DFT results

Compound & Symmetry & System & Functional & Remark & Result \\
\hline
triclinic SbAs$_3$O$_4$F$_4$ & P1 & - & WC & doubtful: it includes the strain energy of another functional's geometry & ΔH$_{mix}$ relative to AsOF (P21) and SbOF (P21) 13.05 meV per atom \\
Ca4AsSeSCl & I-4m2 & +0.5% uniaxial strain along [100] & DFT-r2SCAN & - & lattice constant c 11.84 Å; density 3.134 g/cm³; mean nearest-neighbor separation 2.870 Å; shortest Se–X distance (X in the first shell) 2.918 Å; largest Se–ligand distance in the first coordination shell 3.036 Å; mean transverse normal strain -0.081 % \\
rhombohedral Ba$_2$SrMnReO$_8$ & R3m & - & DFT-HSE06 & - & net spin moment 0.3 Bohr magnetons per atom \\
monoclinic Cs$_4$AuBr$_2$Cl & P2/m & - & DFT-r2SCAN & - & lattice parameter a 8.851 Å; length of lattice vector b 5.103 Å; lattice constant c 8.862 Å; density 4.063 g/cm³; mean nearest-neighbor separation 3.584 Å; ∠(a, c) of the conventional cell 109.4 deg \\